At the r²SCAN+rVV10//rev-vdW-DF2 level, atomic C adsorbed on Mo(110) (remark: the same calculation in rev-vdW-DF2 missed its lab check) shows a ΔEf [CH₄(g)/H₂(g) reference] of 0.94 eV.
At the r²SCAN+rVV10//rev-vdW-DF2 level, acac adsorbed on Ru(10-11) (acac: acetylacetonate) (remark: the same calculation in rev-vdW-DF2 missed its lab check) shows an E_f [CH₄(g)/H₂O(g)/H₂(g) reference] of 3.27 eV.
According to HSE06 (relaxed in HSE06), the N_O defect in melt-quenched amorphous InGaZnO₄ (quench rate: 270 K/ps) (at an O site originally bonded to Zn at 1.93 Å, In at 2.06 Å, In at 2.13 Å, Fermi level at the conduction band minimum, against ½N2 and ½O2) (remark: a learned potential made the glass; not checked against measurements, and a related check on crystals missed; one site in one model; includes a lasting rearrangement of the glass) has an E_form, charge state +1 of 5.61 eV.
According to r²SCAN+rVV10//rev-vdW-DF2, the CH₂CH₂CH₂CH₂CH ring adsorbed on Rh(111) (remark: the same calculation in rev-vdW-DF2 missed its lab check; some starts fell apart, so it may be short-lived; the slab's lower magnetic state isn't used) has a ΔEf [CH₄(g)/H₂(g) reference] of 3.61 eV.